Simulation summary

orthorhombic Ga2NbTi [Pmmm], -0.75% biaxial strain in the (001) plane / PBEsol (remark: doubtful) / mean in-plane stress σ∥ (positive = tensile) -2.150 GPa